At the r2SCAN shifted to the HSE06 gap level, K$_{3}$NS$_{2}$O$_{6}$·H$_{2}$O (space group P$\bar{1}$) shows an absorption threshold for vertical transitions at α = 1 μm⁻¹ of 8.19 eV, a calculated absorption edge offset above E$_{g}$ of 1.64 eV, an absorption threshold for vertical transitions at α = 10 μm⁻¹ of 8.78 eV, a direct absorption coefficient at 589 nm of 0.00 per μm and an ideal solar cell efficiency for a 0.5 μm thick absorber with direct absorption only of 0.0 %. At the r2SCAN shifted to the HSE06 gap level, kaliochalcite (KCu$_{2}$H$_{3}$S$_{2}$O$_{10}$) shows an absorption threshold for vertical transitions at α = 1 μm⁻¹ of 4.20 eV, a calculated absorption edge offset above E$_{g}$ of 0.03 eV, an absorption threshold for vertical transitions at α = 10 μm⁻¹ of 4.25 eV, a direct absorption coefficient at 589 nm of 0.00 per μm and an ideal solar cell efficiency for a 0.5 μm thick absorber with direct absorption only of 0.0 %. According to r2SCAN+rVV10 shifted to the HSE06 gap, Tl$_{3}$Mg$_{2}$Br$_{7}$ (space group Cmmm) has an absorption threshold for vertical transitions at α = 1 μm⁻¹ of 4.36 eV, a calculated absorption edge offset above E$_{g}$ of 0.46 eV, an absorption threshold for vertical transitions at α = 10 μm⁻¹ of 4.74 eV, a direct absorption coefficient at 589 nm of 0.00 per μm and an ideal solar cell efficiency for a 0.5 μm thick absorber with direct absorption only of 0.0 %. At the r2SCAN+rVV10 shifted to the HSE06 gap level, Li2CaThCl8 (space group P-1) shows an absorption threshold for vertical transitions at α = 1 μm⁻¹ of 5.90 eV, a calculated absorption edge offset above E$_{g}$ of 0.23 eV, an absorption threshold for vertical transitions at α = 10 μm⁻¹ of 6.29 eV, a direct absorption coefficient at 589 nm of 0.00 per μm and an ideal solar cell efficiency for a 0.5 μm thick absorber with direct absorption only of 0.0 %. According to r2SCAN shifted to the HSE06 gap, Li$_{4}$Ca$_{3}$Ge$_{2}$N$_{6}$ (space group C2/m) has an absorption threshold for vertical transitions at α = 1 μm⁻¹ of 3.94 eV, a calculated absorption edge offset above E$_{g}$ of 0.12 eV, an absorption threshold for vertical transitions at α = 10 μm⁻¹ of 4.45 eV, a direct absorption coefficient at 589 nm of 0.00 per μm and an ideal solar cell efficiency for a 0.5 μm thick absorber with direct absorption only of 0.0 %. At the r2SCAN shifted to the HSE06 gap level, Mg$_{2}$GeSiN$_{4}$ (space group Pmn2$_{1}$) shows an absorption threshold for vertical transitions at α = 1 μm⁻¹ of 4.28 eV, a calculated absorption edge offset above E$_{g}$ of 0.31 eV, an absorption threshold for vertical transitions at α = 10 μm⁻¹ of 5.32 eV, a direct absorption coefficient at 589 nm of 0.00 per μm and an ideal solar cell efficiency for a 0.5 μm thick absorber with direct absorption only of 0.0 %. According to r2SCAN shifted to the HSE06 gap, CuV$_{2}$O$_{6}$ (copper(II) metavanadate) (space group P$\bar{1}$) has an absorption threshold for vertical transitions at α = 1 μm⁻¹ of 3.76 eV, a calculated absorption edge offset above E$_{g}$ of 0.44 eV, an absorption threshold for vertical transitions at α = 10 μm⁻¹ of 4.29 eV, a direct absorption coefficient at 589 nm of 0.00 per μm and an ideal solar cell efficiency for a 0.5 μm thick absorber with direct absorption only of 0.3 %. At the r2SCAN shifted to the HSE06 gap level, K2ZnSi2O6 (space group C2221) shows an absorption threshold for vertical transitions at α = 1 μm⁻¹ of 5.98 eV, a calculated absorption edge offset above E$_{g}$ of 0.08 eV, an absorption threshold for vertical transitions at α = 10 μm⁻¹ of 7.39 eV, a direct absorption coefficient at 589 nm of 0.00 per μm and an ideal solar cell efficiency for a 0.5 μm thick absorber with direct absorption only of 0.0 %. At the r2SCAN shifted to the HSE06 gap level, SrIn2F6 (space group C2/c) shows an absorption threshold for vertical transitions at α = 1 μm⁻¹ of 4.04 eV, a calculated absorption edge offset above E$_{g}$ of 0.19 eV, an absorption threshold for vertical transitions at α = 10 μm⁻¹ of 4.51 eV, a direct absorption coefficient at 589 nm of 0.00 per μm and an ideal solar cell efficiency for a 0.5 μm thick absorber with direct absorption only of 0.0 %. According to r2SCAN+rVV10 shifted to the HSE06 gap, CsBSe$_{2}$ (space group C2/c) has an absorption threshold for vertical transitions at α = 1 μm⁻¹ of 3.82 eV, a calculated absorption edge offset above E$_{g}$ of 0.54 eV, an absorption threshold for vertical transitions at α = 10 μm⁻¹ of 4.85 eV, a direct absorption coefficient at 589 nm of 0.00 per μm and an ideal solar cell efficiency for a 0.5 μm thick absorber with direct absorption only of 0.4 %. At the r2SCAN shifted to the HSE06 gap level, Rb$_{2}$RhF$_{5}$ (space group P4/mmm) shows an absorption threshold for vertical transitions at α = 1 μm⁻¹ of 5.74 eV, a calculated absorption edge offset above E$_{g}$ of 3.07 eV, an absorption threshold for vertical transitions at α = 10 μm⁻¹ of 6.48 eV, a direct absorption coefficient at 589 nm of 0.00 per μm and an ideal solar cell efficiency for a 0.5 μm thick absorber with direct absorption only of 0.8 %. According to r2SCAN shifted to the HSE06 gap, RbMnO$_{4}$ (rubidium permanganate) (space group Pnma) has an absorption threshold for vertical transitions at α = 1 μm⁻¹ of 3.41 eV, a calculated absorption edge offset above E$_{g}$ of 0.06 eV, an absorption threshold for vertical transitions at α = 10 μm⁻¹ of 3.45 eV, a direct absorption coefficient at 589 nm of 0.00 per μm and an ideal solar cell efficiency for a 0.5 μm thick absorber with direct absorption only of 1.7 %. At the r2SCAN+U shifted to the HSE06 gap level, Ba$_{3}$Mn$_{2}$O$_{8}$ (barium hypomanganate) (space group R$\bar{3}$m) shows an absorption threshold for vertical transitions at α = 1 μm⁻¹ of 3.54 eV, a calculated absorption edge offset above E$_{g}$ of 0.04 eV, an absorption threshold for vertical transitions at α = 10 μm⁻¹ of 3.81 eV, a direct absorption coefficient at 589 nm of 0.00 per μm and an ideal solar cell efficiency for a 0.5 μm thick absorber with direct absorption only of 1.1 %. According to r2SCAN+rVV10 shifted to the HSE06 gap, C$_{12}$H$_{12}$Br$_{2}$CdN$_{2}$ (space group C2/c) has an absorption threshold for vertical transitions at α = 1 μm⁻¹ of 3.53 eV, a calculated absorption edge offset above E$_{g}$ of 0.08 eV, an absorption threshold for vertical transitions at α = 10 μm⁻¹ of 3.94 eV, a direct absorption coefficient at 589 nm of 0.00 per μm and an ideal solar cell efficiency for a 0.5 μm thick absorber with direct absorption only of 0.9 %. According to r2SCAN+U shifted to the HSE06 gap, LiInVCl$_{6}$ (space group P$\bar{3}$1c) has an absorption threshold for vertical transitions at α = 1 μm⁻¹ of 3.14 eV, a calculated absorption edge offset above E$_{g}$ of 0.21 eV, an absorption threshold for vertical transitions at α = 10 μm⁻¹ of 3.22 eV, a direct absorption coefficient at 589 nm of 0.00 per μm and an ideal solar cell efficiency for a 0.5 μm thick absorber with direct absorption only of 2.1 %. At the r2SCAN shifted to the HSE06 gap level, layered double perovskite La$_{2}$CuSnO$_{6}$ shows an absorption threshold for vertical transitions at α = 1 μm⁻¹ of 3.39 eV, a calculated absorption edge offset above E$_{g}$ of 0.09 eV, an absorption threshold for vertical transitions at α = 10 μm⁻¹ of 3.59 eV, a direct absorption coefficient at 589 nm of 0.00 per μm and an ideal solar cell efficiency for a 0.5 μm thick absorber with direct absorption only of 1.7 %. According to r2SCAN+rVV10 shifted to the HSE06 gap, ZnIn$_{2}$SnCl$_{6}$ (space group P1) has an absorption threshold for vertical transitions at α = 1 μm⁻¹ of 3.18 eV, a calculated absorption edge offset above E$_{g}$ of 0.10 eV, an absorption threshold for vertical transitions at α = 10 μm⁻¹ of 3.27 eV, a direct absorption coefficient at 589 nm of 0.00 per μm and an ideal solar cell efficiency for a 0.5 μm thick absorber with direct absorption only of 2.8 %. According to r2SCAN+U+rVV10 shifted to the HSE06 gap, Ni(AsF$_{6}$)$_{2}$ (space group P$\bar{1}$) has an absorption threshold for vertical transitions at α = 1 μm⁻¹ of 6.69 eV, a calculated absorption edge offset above E$_{g}$ of 0.41 eV, an absorption threshold for vertical transitions at α = 10 μm⁻¹ of 7.49 eV, a direct absorption coefficient at 589 nm of 0.00 per μm and an ideal solar cell efficiency for a 0.5 μm thick absorber with direct absorption only of 0.0 %. At the r2SCAN shifted to the HSE06 gap level, BaSrF4 (space group I41/amd) shows an absorption threshold for vertical transitions at α = 1 μm⁻¹ of 8.94 eV, a calculated absorption edge offset above E$_{g}$ of 0.18 eV, an absorption threshold for vertical transitions at α = 10 μm⁻¹ of 9.52 eV, a direct absorption coefficient at 589 nm of 0.00 per μm and an ideal solar cell efficiency for a 0.5 μm thick absorber with direct absorption only of 0.0 %. At the r2SCAN shifted to the HSE06 gap level, BaYb2Si3O10 (space group P21/m) shows an absorption threshold for vertical transitions at α = 1 μm⁻¹ of 4.85 eV, a calculated absorption edge offset above E$_{g}$ of 0.02 eV, an absorption threshold for vertical transitions at α = 10 μm⁻¹ of 10.56 eV, a direct absorption coefficient at 589 nm of 0.00 per μm and an ideal solar cell efficiency for a 0.5 μm thick absorber with direct absorption only of 0.0 %. At the r2SCAN+rVV10 shifted to the HSE06 gap level, RaSn$_{2}$O$_{2}$(OH)$_{2}$ (space group P2$_{1}$/m) shows an absorption threshold for vertical transitions at α = 1 μm⁻¹ of 3.14 eV, a calculated absorption edge offset above E$_{g}$ of 0.40 eV, an absorption threshold for vertical transitions at α = 10 μm⁻¹ of 3.59 eV, a direct absorption coefficient at 589 nm of 0.00 per μm and an ideal solar cell efficiency for a 0.5 μm thick absorber with direct absorption only of 2.8 %. At the r2SCAN shifted to the HSE06 gap level, Bi$_{8}$Ti$_{4}$O$_{21}$ (space group C2) shows an absorption threshold for vertical transitions at α = 1 μm⁻¹ of 2.89 eV, a calculated absorption edge offset above E$_{g}$ of 0.11 eV, an absorption threshold for vertical transitions at α = 10 μm⁻¹ of 4.10 eV, a direct absorption coefficient at 589 nm of 0.00 per μm and an ideal solar cell efficiency for a 0.5 μm thick absorber with direct absorption only of 5.8 %. At the r2SCAN+rVV10 shifted to the HSE06 gap level, AlWReO$_{8}$ (space group P3m1) shows an absorption threshold for vertical transitions at α = 1 μm⁻¹ of 4.62 eV, a calculated absorption edge offset above E$_{g}$ of 0.06 eV, an absorption threshold for vertical transitions at α = 10 μm⁻¹ of 5.01 eV, a direct absorption coefficient at 589 nm of 0.00 per μm and an ideal solar cell efficiency for a 0.5 μm thick absorber with direct absorption only of 0.0 %. According to r2SCAN+rVV10 shifted to the HSE06 gap, POBr3 (space group Pnma) has an absorption threshold for vertical transitions at α = 1 μm⁻¹ of 4.68 eV, a calculated absorption edge offset above E$_{g}$ of 0.29 eV, an absorption threshold for vertical transitions at α = 10 μm⁻¹ of 5.09 eV, a direct absorption coefficient at 589 nm of 0.00 per μm and an ideal solar cell efficiency for a 0.5 μm thick absorber with direct absorption only of 0.0 %. According to r2SCAN+rVV10 shifted to the HSE06 gap, CsAgCu$_{2}$I$_{4}$ (space group I222) has an absorption threshold for vertical transitions at α = 1 μm⁻¹ of 3.93 eV, a calculated absorption edge offset above E$_{g}$ of 0.33 eV, an absorption threshold for vertical transitions at α = 10 μm⁻¹ of 4.05 eV, a direct absorption coefficient at 589 nm of 0.00 per μm and an ideal solar cell efficiency for a 0.5 μm thick absorber with direct absorption only of 0.1 %. At the r2SCAN shifted to the HSE06 gap level, Ba$_{6}$ZnRu$_{2}$O$_{12}$ (space group C2/m) shows an absorption threshold for vertical transitions at α = 1 μm⁻¹ of 2.87 eV, a calculated absorption edge offset above E$_{g}$ of 0.12 eV, an absorption threshold for vertical transitions at α = 10 μm⁻¹ of 2.92 eV, a direct absorption coefficient at 589 nm of 0.00 per μm and an ideal solar cell efficiency for a 0.5 μm thick absorber with direct absorption only of 6.2 %. At the r2SCAN shifted to the HSE06 gap level, KNaSiF$_{6}$ (sodium potassium fluorosilicate) (space group Pnma) shows an absorption threshold for vertical transitions at α = 1 μm⁻¹ of 10.35 eV, a calculated absorption edge offset above E$_{g}$ of 0.73 eV, an absorption threshold for vertical transitions at α = 10 μm⁻¹ of 10.72 eV, a direct absorption coefficient at 589 nm of 0.00 per μm and an ideal solar cell efficiency for a 0.5 μm thick absorber with direct absorption only of 0.0 %. According to r2SCAN+rVV10 shifted to the HSE06 gap, NaHoCdCl6 (space group P-31c) (remark: 4f levels left out) has an absorption threshold for vertical transitions at α = 1 μm⁻¹ of 5.85 eV, a calculated absorption edge offset above E$_{g}$ of 0.08 eV, an absorption threshold for vertical transitions at α = 10 μm⁻¹ of 6.17 eV, a direct absorption coefficient at 589 nm of 0.00 per μm and an ideal solar cell efficiency for a 0.5 μm thick absorber with direct absorption only of 0.0 %. According to r2SCAN+U shifted to the HSE06 gap, Mg$_{14}$ZnMnO$_{16}$ (space group P4/mmm) has an absorption threshold for vertical transitions at α = 1 μm⁻¹ of 5.43 eV, a calculated absorption edge offset above E$_{g}$ of 1.53 eV, an absorption threshold for vertical transitions at α = 10 μm⁻¹ of 6.50 eV, a direct absorption coefficient at 589 nm of 0.00 per μm and an ideal solar cell efficiency for a 0.5 μm thick absorber with direct absorption only of 0.0 %. At the r2SCAN+rVV10 shifted to the HSE06 gap level, K$_{2}$LiGeBr$_{5}$ (space group Cmc2$_{1}$) shows an absorption threshold for vertical transitions at α = 1 μm⁻¹ of 3.51 eV, a calculated absorption edge offset above E$_{g}$ of 0.30 eV, an absorption threshold for vertical transitions at α = 10 μm⁻¹ of 4.27 eV, a direct absorption coefficient at 589 nm of 0.00 per μm and an ideal solar cell efficiency for a 0.5 μm thick absorber with direct absorption only of 1.1 %. According to r2SCAN+rVV10 shifted to the HSE06 gap, Li$_{2}$H$_{4}$TeO$_{6}$ (space group C2/c) has an absorption threshold for vertical transitions at α = 1 μm⁻¹ of 5.42 eV, a calculated absorption edge offset above E$_{g}$ of 0.34 eV, an absorption threshold for vertical transitions at α = 10 μm⁻¹ of 6.08 eV, a direct absorption coefficient at 589 nm of 0.00 per μm and an ideal solar cell efficiency for a 0.5 μm thick absorber with direct absorption only of 0.0 %. At the r2SCAN shifted to the HSE06 gap level, La2P4O13 (space group C2221) shows an absorption threshold for vertical transitions at α = 1 μm⁻¹ of 7.39 eV, a calculated absorption edge offset above E$_{g}$ of 0.01 eV, an absorption threshold for vertical transitions at α = 10 μm⁻¹ of 7.65 eV, a direct absorption coefficient at 589 nm of 0.00 per μm and an ideal solar cell efficiency for a 0.5 μm thick absorber with direct absorption only of 0.0 %.